1. clean Ta(110), reaction Cl* + SiMe3* → SiMe3Cl (ligand's removal by a reducing agent's fragment; following SiMe3Cl → SiMe3* + Cl*; the grafted Si is bonded to three Ta of the surface), surface cell area 1.23 nm²: r2SCAN+rVV10 C-Ta distance at the transition state (a bond that the reaction breaks, longer of two) 3.94 Å, lower bound on the transition state's imaginary frequency 144 cm-1